First-principles data

We ran r2SCAN on TeSeO6 (R32) (2 + 2 superlattice) and found that its reciprocal of the direction-averaged inverse hole effective mass is 2.331 m0.